Q: What does rev-vdW-DF2 give for atomic Co adsorbed on Co/Si-terminated CoSi(100) precovered with 8.5 SiCl per nm² (lateral cell area: 1.17 nm²) (remark: the layer rearranges into a higher form than its reference, and a lower one may exist; the search may have missed a lower arrangement of the layer)?
A: The nearest-neighbour Co_ads–Si_surf distance is 2.17 Å and the d_min(Co_ads-Co_surf) is 2.53 Å.